DFT results

[r²SCAN] Sc8Ge3SeS4 [R-3m]: heat of formation = -1.66 eV/atom